DFT results

CsCl-type MgRh (Pm-3m) was studied in r2SCAN+rVV10, where its crystal density equals 7.23 g/cm³, its crystal binding energy relative to isolated atoms equals 4.26 eV per atom and its Fermi-level density of states equals 0.445 per eV per atom.
ZrTa3C4 (100) (I4/mmm) was studied in DFT (r2SCAN), where its H2O adsorption energy ΔE_ads in the molecular state from r2SCAN equals -0.71 eV.
ZrIn3 (112) (I4/mmm) was studied in DFT (r2SCAN), where its work function Φ equals 4.08 eV.
Within DFT (r2SCAN), Ti3GeN2 (P6_3/mmc) is found to have a particle elongation (Gibbs–Wulff construction) of 1.47, an equilibrium crystal shape (ECS) flatness of 1, a fractional area of the dominant set of symmetry-equivalent faces on the Wulff polyhedron of 36.5 %, an area-averaged γ of the equilibrium crystal shape (ECS) of 1.83 J/m², a formation energy E_f of 5 nm NPs of -1.335 eV per atom and a degree of sphericity of the equilibrium crystal habit of 0.93.
Ca7PbZr8(BO3)16 (R-3) was studied in PBE0, where its formation energy equals -3.00 eV per atom.
Within DFT (r2SCAN), TiIrBe2 (Fm-3m) is found to have a shear modulus G of 72 GPa and a tensile modulus of 192 GPa.
Within r2SCAN+rVV10, CuPt-ordered Ga2AsP is found to have an average volume per atom of 21.3 Å3/atom.
HfGeO4 (I4_1/amd) was studied in DFT (r2SCAN), where its shear modulus G equals 96 GPa and its tensile modulus equals 251 GPa.
Sc3Ga5O12 (40-1) (Cm) was studied in DFT (r2SCAN), where its γ_surf equals 0.89 J/m².
Cu8Ge3 (P2_1/m) was studied in r2SCAN+rVV10, where its formation energy equals 0.03 eV per atom.
Within the study of doping limits (r2SCAN+rVV10, against HSE06's band edges), InAlN2 (P3m1) is found to have a lowest Fermi level attainable by p-type doping, referenced to the VBM of 0.57 eV and an EC − EF at the n-type doping limit of -1.20 eV.
Within a fit to the RPA's screening (on r2SCAN's bands), NaYP2O7 (P2_1) is found to have a screening wavenumber of 1.37 Å⁻¹.
Pb2CdBr6 (P-3) was studied in the RPA on parting layers (on PBEsol's orbitals, with r2SCAN+rVV10's spacing and relaxation), where its RPA interlayer binding energy equals 10.7 meV/Å^2.
Within a hydrogen-like model (on r2SCAN+rVV10's band mass), beryllium in an interstitial position in greenockite (CdS) (remark: a hydrogen-like estimate) is found to have a DD-RSH-CAM energy separation between the deepest defect level and the nearer of the VBM and CBM of 0.12 eV.
Within HSE06 with spin-orbit coupling where it matters, over all directions, Ba6Ga2O8(O2) (I4/m) (carriers: electrons) is found to have a conduction-band effective mass of 1.41 m₀.
RbInH2 (Cmcm) was studied in r2SCAN+rVV10, where its formation energy equals -0.24 eV per atom.
SrCaMnO4 (110) (I4mm) was studied in DFT (r2SCAN), where its γ_surf equals 1.11 J/m².
Lu4Zr3O12 (P-1) was studied in DFT (r2SCAN), where its ion-clamped dielectric constant (r²SCAN) equals 4.30.
LiGe3AsTe5 (001) (Cm) was studied in r2SCAN+rVV10, where its γ_surf equals 0.33 J/m².
Lu3AlO6 (R-3) was studied in G0W0 from r2SCAN, where its offset of the lowest direct bandgap above the fundamental bandgap in one-shot GW before excitonic corrections equals 0.18 eV.
Within r2SCAN+rVV10, LaIn4 (Cmmm) is found to have a total magnetic moment per atom of 0.00 μ_B/atom.
Mo11CoSi24 (P1) was studied in DFT (r2SCAN), where its maximum local magnetic moment equals 0.83 μB, its saturation magnetic polarisation Js equals 0.00 T and its energy advantage of parallel spin alignment over the best alternative arrangement equals -4 meV per magnetic atom.
Cu7Ge3 (C2/m) was studied in DFT (r2SCAN), where its B0 equals 134 GPa.
Ga2GeI8 (C2/m) was studied in an optimally tuned hybrid (PBE-based, with a spin-orbit correction), where its theoretical smallest vertical gap minus fundamental gap at the optimally tuned hybrid level equals 0.20 eV.